First-principles data

r2SCAN + one-dimensional multiphonon theory with HSE06 coupling predicts that interstitial C next to interstitial C in 4H-SiC (P63mc) (net spin 0 μB at charge +2 and 1 μB at charge +1) (remark: such values missed their lab check badly, and real capture can be far faster) has a direct multiphonon capture cross-section at 300 K (hole capture at charge +1) of 1.5e-19 cm².